| formula | symmetry | method | result |
|---|---|---|---|
| ScFePH | P4/nmm | DFT (r2SCAN) | nearest-neighbour bond length d(Sc–H) 2.15 angstrom; nearest-neighbour bond length d(Fe–P) 2.37 angstrom |
| Cd$_{4}$PbO$_{5}$ | I4/m | DFT (r2SCAN) | energy separation between the two highest valence bands 1.47 eV |
| Ba2Ag3AuGa4 | P-4m2 | DFT (r2SCAN) | plasma frequency 4.28 eV; Fermi-surface rms average of v$_{F}$ 5.35 ×10⁵ m/s; resistivity–mean free path product (ρλ) 15.6 ×10⁻¹⁶ Ω m²; ħω_p,min 2.82 eV; plasma frequency along the direction where it is highest 4.85 eV; resistivity scaling figure of merit ρλ for the best axis 11.9 ×10⁻¹⁶ Ω m² |
| GaBa | P-1 | DFT (r2SCAN) | nearest-neighbour Ga–Ga distance 2.59 angstrom; nearest-neighbour bond length d(Ba–Ga) 3.39 angstrom |
| NiSrP$_{2}$O$_{7}$ | P2$_{1}$/c | r2SCAN+U | linear pressure coefficient of E$_{g}$ -21.5 meV/GPa; theoretical V(dE_g/dV) 1.52 eV; theoretical direct-gap volume deformation potential a$_{V}$ 1.50 eV; log-log slope of magnetic moment versus volume -0.01; bulk modulus (K) 70.9 GPa |
| MoCu$_{2}$RbBr$_{8}$ | P-1 | r2SCAN+U+rVV10 shifted to the HSE06 gap | index of refraction at 18° to the b-axis for a wavelength of 589 nm 1.77; principal refractive index at 589 nm (18° from a) 1.95; n at 589 nm along the indicatrix axis 40° from the crystallographic c axis 2.43 |
| AuNb$_{2}$Zr$_{2}$ | I4/mmm | DFT (r2SCAN) | nearest-neighbour Nb–Nb distance 2.84 angstrom; nearest-neighbour bond length d(Zr–Au) 2.97 angstrom |
| ZrVSn | I4/mmm | DFT (r2SCAN) | lightness (L*) 77; CIELAB a* 0.00; b* 1; metric chroma C*$_{ab}$ 2 |